Relaxed structures from a DFT study of F on N's site next to Mn on Ga's site in GaN (P63mc)

They can include metastable forms and reference structures, such as a clean host or a free molecule. Learned potentials proposed many of the starting structures, and made any amorphous part.

A periodic cell (FGa149MnN149, charge +2, net moment 4 μB), relaxed in DD-r2SCAN (18.4% exact exchange):
300
Lattice="15.8551 0 0 -7.9275 13.7309 0 0 0 15.4707" pbc="T T T"
Ga -0.003 1.822 -0.001
Ga 3.166 1.828 -0.001
Ga 6.336 1.846 0.003
Ga 9.51 1.843 0.001
Ga 12.686 1.834 0.001
Ga -1.603 4.541 0.001
Ga 1.599 4.535 0.001
Ga 4.767 4.564 0.003
Ga 7.928 4.578 -0.001
Ga 11.092 4.577 0
Ga -3.187 7.314 0.013
Ga 3.202 7.276 0.022
Ga 6.35 7.315 0.001
Ga 9.509 7.319 0
Ga -4.797 10.073 0.001
Ga 4.803 10.066 0.014
Ga 7.931 10.07 0.001
Ga -6.351 12.818 -0.001
Ga -3.201 12.848 0.001
Ga 6.343 12.816 0.001
Ga -0.026 12.867 0.023
Ga 3.191 12.858 0.014
Ga -0.002 7.078 0.072
Ga -1.8 10.191 0.072
N 0 1.832 1.941
N 3.17 1.83 1.941
N 6.34 1.833 1.945
N 9.514 1.834 1.944
N 12.688 1.836 1.943
N -1.582 4.584 1.941
N 1.585 4.58 1.941
N 4.757 4.574 1.945
N 7.928 4.578 1.943
N 11.101 4.58 1.942
N -3.167 7.326 1.948
N 0.006 7.327 1.938
N 6.345 7.323 1.944
N 9.516 7.325 1.942
N -4.749 10.069 1.941
N -1.579 10.073 1.938
N 1.613 10.086 1.893
N 4.769 10.071 1.949
N 7.934 10.07 1.943
N -6.341 12.816 1.941
N -3.169 12.815 1.941
N 3.178 12.826 1.949
N 6.344 12.817 1.943
N 3.177 7.315 1.953
N -0.005 12.826 1.954
Ga 1.584 0.915 2.58
Ga 4.755 0.922 2.583
Ga 7.927 0.934 2.589
Ga 11.102 0.93 2.587
Ga 14.271 0.917 2.581
Ga 0 3.657 2.582
Ga 3.176 3.658 2.583
Ga 6.345 3.664 2.583
Ga 9.513 3.666 2.58
Ga 12.682 3.663 2.583
Ga -1.601 6.401 2.601
Ga 1.608 6.396 2.602
Ga 4.772 6.399 2.589
Ga 7.931 6.406 2.58
Ga 11.092 6.404 2.583
Ga -3.185 9.145 2.601
Ga 3.203 9.143 2.582
Ga 0.012 9.161 2.558
Ga 6.356 9.15 2.587
Ga 9.513 9.152 2.583
Ga -4.761 11.904 2.582
Ga -1.585 11.926 2.602
Ga 1.592 11.935 2.582
Ga 4.765 11.905 2.586
Ga 7.929 11.901 2.581
N 1.585 0.916 4.521
N 4.757 0.915 4.523
N 7.929 0.918 4.527
N 11.099 0.918 4.526
N 14.269 0.916 4.523
N 0.001 3.663 4.521
N 3.171 3.663 4.523
N 6.343 3.663 4.524
N 9.515 3.664 4.522
N 12.686 3.665 4.523
N -1.58 6.413 4.529
N 1.586 6.41 4.53
N 4.759 6.408 4.527
N 7.93 6.409 4.522
N 11.101 6.41 4.523
N -3.165 9.157 4.529
N 0.01 9.16 4.494
N 3.17 9.157 4.517
N 6.344 9.154 4.526
N 9.516 9.155 4.523
N -4.755 11.901 4.522
N -1.584 11.9 4.53
N 1.587 11.898 4.517
N 4.757 11.901 4.525
N 7.928 11.9 4.523
Ga 0 1.829 5.157
Ga 3.169 1.83 5.157
Ga 6.341 1.834 5.16
Ga 9.515 1.836 5.161
Ga 12.686 1.832 5.16
Ga -1.584 4.573 5.161
Ga 1.586 4.571 5.161
Ga 4.758 4.575 5.16
Ga 7.929 4.578 5.158
Ga 11.099 4.577 5.159
Ga -3.174 7.322 5.163
Ga 0.004 7.328 5.161
Ga 3.178 7.323 5.161
Ga 6.347 7.323 5.161
Ga 9.513 7.324 5.159
Ga -4.76 10.074 5.161
Ga -1.58 10.071 5.161
Ga 1.591 10.073 5.162
Ga 4.763 10.073 5.159
Ga 7.93 10.071 5.16
Ga -6.344 12.817 5.157
Ga -3.176 12.82 5.161
Ga 0.003 12.822 5.161
Ga 3.177 12.82 5.159
Ga 6.345 12.817 5.159
N -0.001 1.83 7.1
N 3.17 1.83 7.1
N 6.341 1.831 7.102
N 9.513 1.832 7.103
N 12.684 1.831 7.102
N -1.585 4.577 7.102
N 1.585 4.576 7.102
N 4.756 4.577 7.102
N 7.928 4.578 7.101
N 11.099 4.577 7.101
N -3.172 7.323 7.103
N 0.001 7.329 7.107
N 3.172 7.325 7.103
N 6.343 7.324 7.103
N 9.513 7.324 7.101
N -4.757 10.071 7.102
N -1.58 10.068 7.107
N 1.584 10.069 7.108
N 4.755 10.069 7.103
N 7.927 10.07 7.102
N -6.343 12.815 7.1
N -3.173 12.816 7.102
N 0.002 12.816 7.103
N 3.17 12.815 7.103
N 6.34 12.815 7.103
Ga 1.584 0.915 7.733
Ga 4.755 0.919 7.733
Ga 7.927 0.921 7.734
Ga 11.098 0.918 7.735
Ga 14.269 0.915 7.734
Ga -0.001 3.658 7.734
Ga 3.172 3.659 7.733
Ga 6.343 3.663 7.733
Ga 9.512 3.663 7.734
Ga 12.682 3.66 7.733
Ga -1.59 6.404 7.727
Ga 1.591 6.403 7.727
Ga 4.761 6.406 7.734
Ga 7.928 6.407 7.734
Ga 11.094 6.406 7.734
Ga -3.177 9.153 7.727
Ga 0.003 9.156 7.743
Ga 3.177 9.153 7.734
Ga 6.344 9.153 7.735
Ga 9.51 9.153 7.733
Ga -4.76 11.902 7.734
Ga -1.587 11.908 7.727
Ga 1.587 11.906 7.734
Ga 4.757 11.901 7.737
Ga 7.926 11.901 7.734
N 1.583 0.914 9.678
N 4.754 0.917 9.678
N 7.926 0.917 9.68
N 11.096 0.914 9.682
N 14.267 0.913 9.68
N -0.002 3.659 9.679
N 3.171 3.66 9.678
N 6.342 3.662 9.677
N 9.512 3.662 9.679
N 12.681 3.66 9.679
N -1.592 6.402 9.677
N 1.59 6.401 9.677
N 4.756 6.407 9.68
N 7.926 6.407 9.679
N 11.096 6.407 9.679
N -3.18 9.152 9.677
N 0.001 9.155 9.718
N 3.173 9.152 9.689
N 6.339 9.153 9.682
N 9.509 9.153 9.679
N -4.76 11.9 9.679
N -1.589 11.908 9.678
N 1.584 11.903 9.689
N 4.752 11.898 9.686
N 7.924 11.9 9.68
Ga -0.003 1.826 10.309
Ga 3.167 1.829 10.307
Ga 6.339 1.834 10.308
Ga 9.512 1.834 10.31
Ga 12.683 1.829 10.309
Ga -1.59 4.565 10.306
Ga 1.587 4.564 10.306
Ga 4.758 4.573 10.308
Ga 7.927 4.577 10.31
Ga 11.095 4.575 10.309
Ga -3.179 7.319 10.304
Ga -0.001 7.29 10.274
Ga 3.177 7.315 10.307
Ga 6.344 7.321 10.31
Ga 9.509 7.322 10.309
Ga -4.769 10.072 10.306
Ga -1.615 10.085 10.274
Ga 1.609 10.083 10.292
Ga 4.764 10.07 10.315
Ga 7.925 10.07 10.309
Ga -6.348 12.816 10.309
Ga -3.182 12.823 10.306
Ga -0.004 12.825 10.307
Ga 3.175 12.822 10.315
Ga 6.341 12.815 10.312
N -0.004 1.827 12.256
N 3.166 1.828 12.254
N 6.337 1.832 12.253
N 9.51 1.831 12.257
N 12.682 1.828 12.255
N -1.587 4.573 12.256
N 1.583 4.571 12.256
N 4.755 4.573 12.253
N 7.926 4.577 12.255
N 11.097 4.577 12.256
N -3.172 7.323 12.257
N -0.002 7.303 12.258
N 3.17 7.314 12.26
N 6.34 7.321 12.257
N 9.512 7.323 12.256
N -4.761 10.07 12.256
N -1.605 10.078 12.258
N 1.59 10.072 12.304
N 4.75 10.065 12.269
N 7.924 10.07 12.255
N -6.347 12.814 12.256
N -3.178 12.816 12.256
N -0.009 12.819 12.26
N 3.163 12.813 12.269
N 6.335 12.812 12.26
Ga -0.017 9.144 12.589
Ga 1.581 0.914 12.887
Ga 4.752 0.922 12.883
Ga 7.922 0.931 12.89
Ga 11.097 0.924 12.889
Ga 14.266 0.913 12.889
Ga -0.003 3.652 12.886
Ga 3.174 3.655 12.883
Ga 6.343 3.662 12.887
Ga 9.51 3.664 12.888
Ga 12.677 3.656 12.883
Ga -1.605 6.391 12.876
Ga 1.598 6.389 12.877
Ga 4.767 6.395 12.889
Ga 7.927 6.405 12.888
Ga 11.089 6.403 12.887
Ga -3.195 9.146 12.876
Ga 3.194 9.126 12.892
Ga 6.349 9.149 12.889
Ga 9.504 9.151 12.883
Ga -4.766 11.903 12.886
Ga -1.596 11.921 12.877
Ga 1.573 11.935 12.892
Ga 4.755 11.9 12.896
Ga 7.923 11.899 12.889
N 1.584 0.915 14.833
N 4.755 0.924 14.83
N 7.916 0.937 14.835
N 11.098 0.933 14.834
N 14.265 0.914 14.835
N -0.003 3.662 14.835
N 3.177 3.657 14.83
N 6.345 3.664 14.832
N 9.512 3.666 14.833
N 12.676 3.662 14.83
N -1.597 6.404 14.828
N 1.594 6.403 14.829
N 4.769 6.387 14.835
N 7.931 6.405 14.833
N 11.101 6.41 14.834
N -3.181 9.146 14.828
F -0.1 9.096 14.799
N 6.357 9.146 14.834
N 9.509 9.148 14.83
N -4.758 11.898 14.835
N -1.586 11.91 14.829
N 4.745 11.894 14.843
N 7.924 11.898 14.835
N 3.222 9.089 14.863
N 1.554 11.977 14.863
Mn 1.785 10.185 15.458

A periodic cell (FGa149MnN149, charge +1, net moment 5 μB), relaxed in DD-r2SCAN (18.4% exact exchange):
300
Lattice="15.8551 0 0 -7.9275 13.7309 0 0 0 15.4707" pbc="T T T"
Ga 3.169 1.829 0
Ga 6.342 1.837 0.001
Ga 9.512 1.837 0.001
Ga 12.685 1.829 0
Ga 7.927 4.577 -0.001
Mn -0.001 7.197 0.035
Ga -3.191 7.294 0.008
Ga 3.189 7.294 0.008
Ga 6.352 7.318 0.003
Ga 9.502 7.318 0.003
Ga -4.791 10.069 0.002
Ga 4.79 10.069 0.002
Ga 7.927 10.072 0
Ga -6.348 12.819 0
Ga -3.194 12.847 0.004
Ga -0.001 12.833 0.017
Ga 3.193 12.847 0.004
Ga 6.347 12.819 0
Ga -1.792 10.191 0.081
Ga 1.791 10.191 0.081
N -0.001 1.831 1.942
N 3.171 1.828 1.944
N 6.341 1.83 1.944
N 9.513 1.83 1.944
N 12.683 1.828 1.944
N -1.588 4.58 1.943
N 1.587 4.58 1.943
N 4.757 4.576 1.942
N 7.927 4.577 1.943
N 11.097 4.576 1.942
N 6.344 7.324 1.946
N 9.51 7.324 1.946
N -4.754 10.068 1.943
N 4.752 10.068 1.943
N 7.927 10.07 1.943
N -6.342 12.815 1.943
N -3.169 12.814 1.945
N 3.168 12.814 1.945
N 6.341 12.815 1.943
N -3.176 7.322 1.951
N 3.174 7.322 1.951
N -1.585 10.073 1.951
N 1.583 10.073 1.951
N -0.001 12.816 1.952
N -0.001 7.335 2.055
Ga 1.583 0.917 2.578
Ga 4.754 0.921 2.583
Ga 7.927 0.926 2.584
Ga 11.1 0.921 2.583
Ga 14.27 0.917 2.578
Ga -0.001 3.665 2.574
Ga 3.169 3.663 2.577
Ga 6.341 3.663 2.578
Ga 9.513 3.663 2.578
Ga 12.684 3.663 2.577
Ga -1.587 6.407 2.6
Ga 1.586 6.407 2.6
Ga 4.761 6.403 2.581
Ga 7.927 6.406 2.581
Ga 11.093 6.403 2.581
Ga -3.186 9.137 2.6
Ga -0.001 9.143 2.61
Ga 3.185 9.137 2.6
Ga 6.345 9.151 2.582
Ga 9.508 9.151 2.582
Ga -4.761 11.901 2.582
Ga -1.586 11.92 2.605
Ga 1.585 11.92 2.605
Ga 4.76 11.901 2.582
Ga 7.927 11.901 2.579
N 1.585 0.915 4.521
N 4.757 0.915 4.524
N 7.927 0.916 4.525
N 11.097 0.915 4.524
N 14.269 0.915 4.521
N -0.001 3.662 4.521
N 3.172 3.66 4.522
N 6.342 3.661 4.521
N 9.512 3.661 4.521
N 12.682 3.66 4.522
N -1.594 6.404 4.546
N 1.593 6.404 4.546
N 4.759 6.408 4.525
N 7.927 6.407 4.523
N 11.095 6.408 4.525
N -3.17 9.156 4.534
N -0.001 9.171 4.546
N 3.168 9.156 4.534
N 6.341 9.155 4.523
N 9.513 9.155 4.523
N -4.757 11.9 4.523
N -1.587 11.902 4.535
N 1.586 11.902 4.535
N 4.756 11.9 4.523
N 7.927 11.9 4.522
Ga -0.001 1.831 5.153
Ga 3.169 1.831 5.155
Ga 6.34 1.833 5.158
Ga 9.513 1.833 5.158
Ga 12.685 1.831 5.155
Ga -1.587 4.571 5.16
Ga 1.586 4.571 5.16
Ga 4.756 4.575 5.155
Ga 7.927 4.576 5.156
Ga 11.097 4.575 5.155
Ga -3.177 7.318 5.166
Ga -0.001 7.322 5.154
Ga 3.175 7.318 5.166
Ga 6.343 7.322 5.157
Ga 9.511 7.322 5.157
Ga -4.762 10.072 5.16
Ga -1.588 10.073 5.176
Ga 1.587 10.073 5.176
Ga 4.76 10.072 5.16
Ga 7.927 10.071 5.157
Ga -6.345 12.817 5.156
Ga -3.178 12.82 5.162
Ga -0.001 12.822 5.167
Ga 3.176 12.82 5.162
Ga 6.343 12.817 5.156
N -0.001 1.828 7.097
N 3.17 1.829 7.099
N 6.341 1.831 7.102
N 9.513 1.831 7.102
N 12.684 1.829 7.099
N -1.587 4.573 7.103
N 1.585 4.573 7.103
N 4.757 4.576 7.099
N 7.927 4.576 7.1
N 11.097 4.576 7.099
N -3.176 7.323 7.108
N -0.001 7.326 7.109
N 3.174 7.323 7.108
N 6.343 7.324 7.101
N 9.511 7.324 7.101
N -4.76 10.071 7.102
N -1.587 10.071 7.12
N 1.586 10.071 7.12
N 4.759 10.071 7.102
N 7.927 10.07 7.101
N -6.343 12.815 7.1
N -3.174 12.817 7.104
N -0.001 12.818 7.107
N 3.172 12.817 7.104
N 6.342 12.815 7.1
Ga 1.584 0.916 7.732
Ga 4.754 0.919 7.734
Ga 7.927 0.921 7.736
Ga 11.099 0.919 7.734
Ga 14.27 0.916 7.732
Ga -0.001 3.657 7.731
Ga 3.173 3.659 7.732
Ga 6.342 3.662 7.734
Ga 9.512 3.662 7.734
Ga 12.681 3.659 7.732
Ga -1.589 6.403 7.727
Ga 1.588 6.403 7.727
Ga 4.761 6.404 7.733
Ga 7.927 6.406 7.733
Ga 11.093 6.404 7.733
Ga -3.181 9.152 7.732
Ga -0.001 9.151 7.741
Ga 3.179 9.152 7.732
Ga 6.344 9.153 7.734
Ga 9.51 9.153 7.734
Ga -4.761 11.902 7.735
Ga -1.589 11.908 7.734
Ga 1.587 11.908 7.734
Ga 4.759 11.902 7.735
Ga 7.927 11.901 7.734
N 1.585 0.915 9.677
N 4.756 0.917 9.68
N 7.927 0.917 9.682
N 11.098 0.917 9.68
N 14.269 0.915 9.677
N -0.001 3.657 9.673
N 3.175 3.659 9.675
N 6.342 3.661 9.679
N 9.512 3.661 9.679
N 12.679 3.659 9.675
N -1.592 6.402 9.676
N 1.59 6.402 9.676
N 4.76 6.405 9.676
N 7.927 6.406 9.677
N 11.094 6.405 9.676
N -3.181 9.154 9.678
N -0.001 9.152 9.712
N 3.18 9.154 9.678
N 6.343 9.153 9.679
N 9.511 9.153 9.679
N -4.758 11.9 9.681
N -1.588 11.909 9.682
N 1.587 11.909 9.682
N 4.757 11.9 9.681
N 7.927 11.9 9.679
Ga -0.001 1.829 10.311
Ga 3.169 1.831 10.31
Ga 6.341 1.834 10.311
Ga 9.513 1.834 10.311
Ga 12.685 1.831 10.31
Ga -1.588 4.564 10.304
Ga 1.587 4.564 10.304
Ga 4.757 4.575 10.312
Ga 7.927 4.577 10.311
Ga 11.097 4.575 10.312
Ga -3.18 7.318 10.303
Ga -0.001 7.289 10.286
Ga 3.179 7.318 10.303
Ga 6.344 7.321 10.31
Ga 9.51 7.321 10.31
Ga -4.767 10.071 10.311
Ga -1.612 10.083 10.276
Ga 1.611 10.083 10.276
Ga 4.766 10.071 10.311
Ga 7.927 10.07 10.31
Ga -6.345 12.818 10.311
Ga -3.18 12.823 10.311
Ga -0.001 12.824 10.31
Ga 3.178 12.823 10.311
Ga 6.344 12.818 10.311
N -1.587 4.566 12.243
N 1.585 4.566 12.243
N -3.182 7.327 12.243
N 3.181 7.327 12.243
N -0.001 1.828 12.256
N 3.17 1.827 12.254
N 6.342 1.83 12.257
N 9.512 1.83 12.257
N 12.684 1.827 12.254
N 4.756 4.576 12.257
N 7.927 4.576 12.256
N 11.098 4.576 12.257
N -0.001 7.305 12.269
N 6.344 7.323 12.254
N 9.51 7.323 12.254
N -4.759 10.071 12.259
N -1.599 10.077 12.257
N 1.598 10.077 12.257
N 4.757 10.071 12.259
N 7.927 10.071 12.255
N -6.343 12.815 12.258
N -3.173 12.815 12.259
N -0.001 12.815 12.262
N 3.172 12.815 12.259
N 6.341 12.815 12.258
Ga -0.001 9.152 12.587
Ga 1.584 0.916 12.89
Ga 4.754 0.921 12.887
Ga 7.927 0.924 12.891
Ga 11.1 0.921 12.887
Ga 14.27 0.916 12.89
Ga -0.001 3.66 12.889
Ga 3.171 3.657 12.89
Ga 6.342 3.663 12.89
Ga 9.512 3.663 12.89
Ga 12.682 3.657 12.89
Ga -1.619 6.384 12.89
Ga 1.618 6.384 12.89
Ga 4.764 6.405 12.891
Ga 7.927 6.406 12.889
Ga 11.09 6.405 12.891
Ga -3.188 9.141 12.878
Ga 3.187 9.141 12.878
Ga 6.347 9.15 12.885
Ga 9.507 9.15 12.885
Ga -4.762 11.902 12.89
Ga -1.59 11.917 12.882
Ga 1.588 11.917 12.882
Ga 4.761 11.902 12.89
Ga 7.927 11.901 12.889
N 1.585 0.913 14.835
N 4.759 0.92 14.832
N 7.927 0.913 14.837
N 11.095 0.92 14.832
N 14.268 0.913 14.835
N 3.184 3.644 14.833
N 12.67 3.644 14.833
N -0.001 3.663 14.834
N 6.345 3.66 14.834
N 9.509 3.66 14.834
N -1.691 6.359 14.792
N 1.69 6.359 14.792
N 4.782 6.408 14.835
N 7.927 6.405 14.834
N 11.072 6.408 14.835
N -3.173 9.146 14.831
N 3.172 9.146 14.831
N 6.348 9.15 14.832
N 9.506 9.15 14.832
F -0.001 9.347 14.784
N -4.755 11.898 14.838
N -1.586 11.914 14.834
N 1.585 11.914 14.834
N 4.754 11.898 14.838
N 7.927 11.898 14.835
Ga -0.001 1.834 15.468
Ga -1.604 4.567 15.464
Ga 1.602 4.567 15.464
Ga 4.759 4.575 15.466
Ga 11.095 4.575 15.466

A periodic cell (FGa149MnN149, charge -1, net moment 5 μB), relaxed in DD-r2SCAN (18.4% exact exchange):
300
Lattice="15.8551 0 0 -7.9275 13.7309 0 0 0 15.4707" pbc="T T T"
Ga 3.177 1.815 0.002
Ga 6.339 1.834 -0.001
Ga 1.602 4.556 -0.001
Ga 7.927 4.582 -0.001
Mn -0.021 7.316 0.042
Ga 6.343 7.328 0.001
Ga 9.514 7.329 0.001
Ga -4.71 10.066 0.004
Ga 1.454 10.093 0.047
Ga 4.741 10.069 0.009
Ga 7.936 10.069 0.001
Ga -6.339 12.809 0.003
Ga -3.165 12.806 0.007
Ga 6.341 12.812 0.001
Ga -1.377 10.043 0.056
N -0.002 1.828 1.944
N 3.169 1.828 1.948
N 6.34 1.835 1.945
N 9.513 1.835 1.944
N 12.683 1.829 1.944
N -1.588 4.579 1.941
N 4.756 4.578 1.943
N 7.927 4.58 1.945
N 11.097 4.578 1.941
N -3.174 7.325 1.949
N 3.172 7.324 1.949
N 6.344 7.325 1.947
N 9.51 7.325 1.947
N 7.928 10.071 1.947
N -6.344 12.815 1.949
N -0.002 12.822 1.949
N 3.168 12.817 1.944
N 6.341 12.815 1.946
N 1.587 4.571 1.952
N -4.76 10.071 1.95
N -1.61 10.093 2.029
N 1.588 10.077 1.997
N 4.761 10.072 1.956
N -3.177 12.824 1.954
N -0.002 7.335 2.083
Ga 1.584 0.915 2.577
Ga 4.754 0.919 2.58
Ga 7.926 0.92 2.575
Ga 11.097 0.917 2.574
Ga 14.269 0.915 2.576
Ga -0.002 3.665 2.57
Ga 3.169 3.662 2.576
Ga 6.34 3.666 2.575
Ga 9.514 3.666 2.574
Ga 12.685 3.664 2.569
Ga -1.586 6.413 2.593
Ga 1.582 6.411 2.588
Ga 4.753 6.41 2.571
Ga 7.927 6.41 2.578
Ga 11.101 6.411 2.572
Ga -3.174 9.157 2.588
Ga -0.016 9.164 2.615
Ga 3.171 9.151 2.579
Ga 6.343 9.155 2.578
Ga 9.514 9.156 2.576
Ga -4.756 11.899 2.58
Ga -1.594 11.911 2.596
Ga 1.582 11.909 2.591
Ga 4.754 11.901 2.577
Ga 7.927 11.9 2.579
N 1.585 0.914 4.524
N 4.756 0.919 4.526
N 7.926 0.923 4.522
N 11.097 0.918 4.52
N 14.268 0.914 4.522
N -0.002 3.657 4.519
N 3.175 3.658 4.523
N 6.342 3.664 4.522
N 9.511 3.663 4.521
N 12.679 3.658 4.517
N -1.6 6.399 4.547
N 1.596 6.399 4.543
N 4.762 6.406 4.52
N 7.926 6.408 4.525
N 11.091 6.406 4.521
N -3.181 9.152 4.541
N 3.175 9.154 4.531
N 6.345 9.154 4.524
N 9.51 9.155 4.524
N -4.759 11.902 4.528
N -1.589 11.916 4.545
N 1.585 11.911 4.536
N 4.757 11.903 4.523
N 7.926 11.9 4.526
N -0.001 9.167 4.569
Ga -0.001 7.321 5.142
Ga -0.001 1.83 5.153
Ga 3.17 1.831 5.156
Ga 6.34 1.835 5.156
Ga 9.512 1.834 5.154
Ga 12.683 1.831 5.151
Ga -1.589 4.57 5.152
Ga 1.586 4.57 5.151
Ga 4.756 4.578 5.154
Ga 7.926 4.578 5.155
Ga 11.097 4.577 5.151
Ga -3.18 7.322 5.157
Ga 3.176 7.32 5.151
Ga 6.341 7.323 5.156
Ga 9.511 7.324 5.155
Ga -4.761 10.07 5.159
Ga -1.593 10.076 5.158
Ga 1.589 10.073 5.16
Ga 4.759 10.071 5.151
Ga 7.927 10.069 5.158
Ga -6.344 12.815 5.158
Ga -3.177 12.822 5.162
Ga -0.003 12.825 5.158
Ga 3.175 12.821 5.154
Ga 6.342 12.816 5.157
N -0.001 1.825 7.099
N 3.17 1.828 7.102
N 6.34 1.834 7.103
N 9.513 1.833 7.1
N 12.684 1.828 7.097
N -1.588 4.562 7.094
N 1.586 4.564 7.095
N 4.756 4.577 7.101
N 7.926 4.578 7.102
N 11.096 4.576 7.098
N -3.183 7.322 7.099
N -0.001 7.316 7.099
N 3.179 7.321 7.093
N 6.342 7.324 7.102
N 9.509 7.324 7.102
N -4.764 10.072 7.104
N -1.592 10.073 7.109
N 1.591 10.074 7.108
N 4.765 10.073 7.095
N 7.928 10.069 7.104
N -6.343 12.814 7.104
N -3.178 12.819 7.106
N -0.003 12.825 7.1
N 3.178 12.821 7.096
N 6.343 12.814 7.102
Ga 1.585 0.914 7.736
Ga 4.755 0.917 7.738
Ga 7.926 0.922 7.736
Ga 11.099 0.918 7.733
Ga 14.269 0.914 7.734
Ga 0 3.656 7.729
Ga 3.172 3.658 7.734
Ga 6.34 3.664 7.737
Ga 9.512 3.663 7.735
Ga 12.68 3.657 7.731
Ga -1.597 6.397 7.705
Ga 1.594 6.398 7.708
Ga 4.757 6.407 7.737
Ga 7.926 6.409 7.737
Ga 11.093 6.406 7.734
Ga 3.183 9.15 7.715
Ga -3.179 9.152 7.724
Ga -0.001 9.151 7.716
Ga 6.343 9.154 7.737
Ga 9.512 9.154 7.739
Ga -4.759 11.9 7.74
Ga -1.588 11.907 7.726
Ga 1.587 11.914 7.715
Ga 4.758 11.899 7.735
Ga 7.927 11.899 7.738
N -1.611 6.386 9.64
N 1.604 6.389 9.645
N 1.586 0.911 9.68
N 4.758 0.914 9.682
N 7.925 0.921 9.68
N 11.097 0.919 9.677
N 14.268 0.912 9.679
N 0 3.654 9.67
N 3.176 3.654 9.676
N 6.34 3.663 9.681
N 9.51 3.663 9.68
N 12.675 3.654 9.673
N 4.756 6.407 9.681
N 7.925 6.409 9.681
N 11.091 6.405 9.677
N 0.003 9.147 9.675
N 3.191 9.147 9.651
N -3.179 9.151 9.667
N 6.344 9.154 9.683
N 9.514 9.154 9.684
N -4.755 11.897 9.685
N -1.586 11.909 9.67
N 1.587 11.927 9.65
N 4.756 11.898 9.68
N 7.928 11.898 9.683
Ga -0.005 7.266 10.225
Ga 1.622 10.093 10.231
Ga 0 1.827 10.315
Ga 3.172 1.827 10.317
Ga 6.34 1.834 10.318
Ga 9.512 1.833 10.315
Ga 12.683 1.828 10.314
Ga -1.591 4.563 10.301
Ga 1.588 4.567 10.307
Ga 4.753 4.578 10.318
Ga 7.925 4.579 10.316
Ga 11.097 4.577 10.315
Ga -3.176 7.321 10.303
Ga 3.167 7.325 10.312
Ga 6.339 7.323 10.319
Ga 9.511 7.322 10.318
Ga -4.755 10.066 10.324
Ga -1.604 10.079 10.267
Ga 4.758 10.066 10.321
Ga 7.929 10.067 10.32
Ga -6.341 12.813 10.319
Ga -3.171 12.816 10.319
Ga -0.001 12.82 10.309
Ga 3.174 12.821 10.311
Ga 6.342 12.813 10.316
N -0.019 7.246 12.143
N -1.591 4.552 12.237
N 1.587 4.558 12.241
N -3.178 7.33 12.239
N -1.579 10.07 12.232
N 1.621 10.11 12.154
N 0.001 1.821 12.257
N 3.174 1.821 12.258
N 6.34 1.834 12.261
N 9.512 1.833 12.258
N 12.682 1.824 12.256
N 4.751 4.581 12.261
N 7.925 4.579 12.26
N 11.098 4.578 12.258
N 3.159 7.338 12.252
N 6.338 7.325 12.26
N 9.511 7.324 12.26
N -4.74 10.064 12.267
N 4.751 10.066 12.265
N 7.931 10.066 12.264
N -6.338 12.809 12.262
N -3.163 12.806 12.26
N -0.003 12.82 12.251
N 3.173 12.819 12.254
N 6.343 12.811 12.259
Ga 0.032 9.116 12.502
Ga 1.587 0.91 12.896
Ga 4.759 0.908 12.899
Ga 7.926 0.918 12.895
Ga 11.097 0.914 12.894
Ga 14.269 0.911 12.893
Ga 0.001 3.657 12.89
Ga 3.168 3.656 12.898
Ga 6.337 3.667 12.896
Ga 9.512 3.665 12.894
Ga 12.683 3.656 12.894
Ga -1.603 6.387 12.871
Ga 1.582 6.394 12.905
Ga 4.742 6.417 12.898
Ga 7.924 6.412 12.896
Ga 11.101 6.412 12.897
Ga -3.149 9.147 12.922
Ga 3.147 9.164 12.921
Ga 6.338 9.155 12.9
Ga 9.523 9.154 12.901
Ga -4.75 11.895 12.901
Ga -1.576 11.896 12.916
Ga 1.582 11.903 12.876
Ga 4.754 11.897 12.896
Ga 7.929 11.897 12.896
F 0.793 8.644 14.14
N 1.585 0.907 14.839
N 4.76 0.908 14.84
N 7.928 0.926 14.837
N 11.093 0.909 14.837
N 14.268 0.909 14.837
N -0.002 3.648 14.834
N 3.189 3.627 14.838
N 12.673 3.641 14.835
N 6.343 3.666 14.838
N 9.513 3.666 14.837
N 1.677 6.312 14.811
N -1.672 6.357 14.778
N 4.77 6.417 14.839
N 7.929 6.413 14.839
N 11.086 6.416 14.838
N 6.343 9.161 14.843
N 9.531 9.161 14.843
N -4.755 11.899 14.842
N -1.592 11.917 14.846
N 1.577 11.908 14.82
N 4.757 11.903 14.839
N 7.928 11.899 14.839
N -3.106 9.173 14.857
N 3.146 9.193 14.875
Ga -0.001 1.827 15.468
Ga 9.513 1.835 15.469
Ga 12.68 1.823 15.469
Ga -1.592 4.579 15.456
Ga 4.75 4.583 15.464
Ga 11.103 4.585 15.464
Ga -3.158 7.331 15.464
Ga 3.153 7.325 15.46
Ga -0.011 12.821 15.468
Ga 3.165 12.806 15.467
